With optB86b-vdW, we obtain for a bilayer of GaSe-type GaInTe2 (Te-Ga-In-Te from the bottom) in AbbA CbbC stacking (stacking written from the bottom layer up, anion sites capitalized) (remark: not checked against measurements; sensitive to the choice of valence shells) an energy vs. the AbbA BaaB stacking of -6.55 meV per unit cell and a vdW gap d_vdW (atomic plane to atomic plane) of 3.240 Å.
With r2SCAN+rVV10, we obtain for a bilayer of GaSe-type Ga2SSe (S-Ga-Ga-Se from the bottom) in AbbA CbbC stacking (stacking written from the bottom layer up, anion sites capitalized) (remark: not checked against measurements) an energy vs. the AbbA BaaB stacking of 2.68 meV per unit cell, a potential step ΔV (upper minus lower vacuum) of 426.0 mV and a 2D electron density lost by the bottom layer to the top layer of 0.31 ×10¹² cm⁻².